trigonal O6PbRu2 (No. 162) / PBEsol / volume per atom: 13.2 Å3/atom
cubic Al3GaTe4 (No. 221) / LDA (remark: doubtful) / mixing enthalpy with respect to Fm-3m GaTe and Fm-3m AlTe: -6.949 meV/atom